r2SCAN meta-GGA predicts that Zr3NiPt2Ga2Al (Amm2) has a field gradient Vzz (Pt) of 31.1 ×10²¹ V/m² and a field gradient's asymmetry (Pt) of 0.24. r2SCAN meta-GGA predicts that chekhovichite (Bi₂Te₂O₅(TeO₃)₂) has an electron Frohlich coupling of 3.79, an electron polaron binding of 171 meV, an electron polaron mass of 4.0 m_e and a hole Frohlich coupling of 6.86. r²SCAN+rVV10 predicts that Cu₂HgSiTe₃S (Cm, no. 8) has a quadrupole coupling size (Hg) of 180 MHz and a highest NQR line (Hg) of 94.4 MHz. r²SCAN with HSE06 band edges predicts that Y3Si5 on AlGaN2(000-1) (remark: this method failed its lab check) has an electron barrier of 1.00 eV. r²SCAN with HSE06 band edges gives Mn on Ni's site in Ca4NiO6 (R-3c) (in equilibrium with the phases into which the crystal would decompose) (remark: further charges may be stable) a formation energy with Fermi level in mid gap of 0.16 eV. r²SCAN with HSE06 band edges gives the Mn(W) defect in Ba₂SrWO₆ (C2/m, no. 12) (in the growth that favours it most) a formation energy with Fermi level in mid gap of 0.82 eV. r2SCAN meta-GGA predicts that Al on Si's site next to C on O's site in α-quartz SiO2 (P3221) has a metastable transition level above valence band (+2/+1) of 1.15 eV. r²SCAN+rVV10 predicts that 1L MoSe₂/Ag (110) has a change of vacuum level on adding the sheet of 0.061 eV. HSE06 + spin-orbit coupling predicts that IrS2 (Pnma) has a undoped Seebeck coefficient (c, 600 K) of -331 μV/K and a undoped Seebeck coefficient (c, 900 K) of -235 μV/K. r²SCAN+rVV10 shifted to the HSE06 gap gives Rb2CdZnP2 (P-6m2) an onset of direct absorption at 1 per μm of 1.62 eV. r²SCAN+rVV10 predicts that CsAuTiSe3 (C2/m) has a field gradient Vzz (Au) of -49.4 ×10²¹ V/m² and a field gradient's asymmetry (Au) of 0.29. r²SCAN+U+rVV10 gives Cs₂HgMoCl₆ (R-3m, no. 166) a field gradient Vzz (Hg) of -5.50 ×10²¹ V/m², a field gradient's asymmetry (Hg) of 0.00, a quadrupole coupling size (Hg) of 51.5 MHz and a highest NQR line (Hg) of 25.7 MHz. r2SCAN meta-GGA gives SrPdPtIn₅ (Imm2, no. 44) a field gradient Vzz (Pt) of 4.82 ×10²¹ V/m² and a field gradient's asymmetry (Pt) of 0.32. r²SCAN+U gives kieserite-type CoSeO₄·H₂O (at 300 K) a lattice thermal conductivity of 3.9 W/(m K), an isotopically pure lattice thermal conductivity of 3.9 W/(m K), a lattice thermal conductivity in 100 nm grains of 3.0 W/(m K), a lattice thermal diffusivity of 1.6 mm²/s and a heat capacity weighted anharmonic linewidth percent of frequency of 2.4. HSE06 + spin-orbit coupling predicts that Ba₃Ta₂S₈ (P2/m, no. 10) has a undoped carriers of each sign (600 K) of 1e+14 per cm³. r2SCAN meta-GGA gives NiRuPt2 (Pmmm) a field gradient Vzz (Ni) of -1.43 ×10²¹ V/m², a field gradient's asymmetry (Ni) of 0.01, a quadrupole coupling size (Ni) of 5.59 MHz, a highest NQR line (Ni) of 2.80 MHz and a field gradient's asymmetry (Ru) of 0.23. r2SCAN meta-GGA predicts that aragonite-type barium carbonate (at 300 K) has a four phonon percent of heat carrying phonons scattering of 9 and a tunnelling percent of conductivity of 5. r2SCAN meta-GGA gives Cu₂MgSiSe₃S (Cm, no. 8) a rms displacement along one axis at 298 K (Cu) of 0.131 Å, a rms displacement along one axis at 298 K (Mg) of 0.121 Å, a rms displacement along one axis at 298 K (Si) of 0.089 Å, a rms displacement along one axis at 298 K (Se) of 0.099 Å and a rms displacement along one axis at 298 K (S) of 0.098 Å. r²SCAN + spin-orbit coupling predicts that cotunnite-type thorium disulphide has a undoped carriers of each sign (600 K) of 1.2e+14 per cm³. r²SCAN+rVV10 predicts that Sr₂Pd₄AuBi₃ (P-4m2, no. 115) has a quadrupole coupling size (Au) of 163 MHz and a highest NQR line (Au) of 81.3 MHz. r²SCAN+U gives Cr2WF8 (P-1) a rms displacement along one axis at 0 K (Cr) of 0.045 Å, a rms displacement along one axis at 0 K (W) of 0.032 Å and a rms displacement along one axis at 0 K (F) of 0.067 Å. r²SCAN + spin-orbit coupling predicts that ScCr2GeS6 (R3) has a magnetic anisotropy constant of -0.0027 MJ/m³ and a magnetic anisotropy energy of -0.0016 meV per magnetic atom. GW (G₀W₀@HSE06) predicts that Cu₂HgSnSe₂S₂ (C2, no. 5) has a calculated least direct gap of 0.63 eV. r²SCAN+U predicts that CaCoO(AsO4) (P212121) has an electrons per atom (filled shells, Co 3d) of 6.8, a band centre from the valence band top (filled shells, Co 3d) of -4.54 eV, an electrons per atom (filled shells, As 4s) of 0.5, a band centre from the valence band top (filled shells, As 4s) of -8.98 eV, an electrons per atom (filled shells, As 4p) of 1.2 and a band centre from the valence band top (filled shells, As 4p) of -5.23 eV. HSE06 + spin-orbit coupling predicts that p-type carriers in B₆C (R-3m, no. 166) has a highest power factor over relaxation time (300 K) of 54 ×10¹⁰ W/(m K² s), a highest power factor over relaxation time (600 K) of 94 ×10¹⁰ W/(m K² s) and a highest power factor over relaxation time (900 K) of 110 ×10¹⁰ W/(m K² s). r2SCAN meta-GGA gives Ba₂Ir₂In₃ (C2/m, no. 12) a field gradient Vzz (Ir) of 25.3 ×10²¹ V/m² and a field gradient's asymmetry (Ir) of 0.69. r²SCAN + spin-orbit coupling gives Li₂TlCrF₆ (C2/c, no. 15) a magnetic anisotropy constant of 0.017 MJ/m³. HSE06 hybrid DFT gives the F(Se) defect in pyrite-type iron diselenide a transition level above valence band (+1/0) of 0.61 eV and a transition level below conduction band (+1/0) of 0.97 eV. r2SCAN meta-GGA predicts that LaAuIn₂ (Cmcm, no. 63) has a quadrupole coupling size (Au) of 84.6 MHz and a highest NQR line (Au) of 43.6 MHz. r²SCAN+rVV10 predicts that Cu₃VSe₄ (110) on top of NaI (110) has a work of separation of 0.44 J/m². r2SCAN meta-GGA predicts that Rh14IrZn (Amm2) has a field gradient Vzz (Ir) of -5.33 ×10²¹ V/m², a field gradient's asymmetry (Ir) of 0.23, a quadrupole coupling size (Ir) of 105 MHz and a highest NQR line (Ir) of 53.1 MHz. r²SCAN with HSE06 band edges gives Zr on Nb's site in ZnZrNb2O8 (P2) (site 1c at 0.5 0.52 0, in the growth that favours it most) (remark: further charges may be stable) a formation energy with Fermi level at valence band top (charge -1) of 3.03 eV.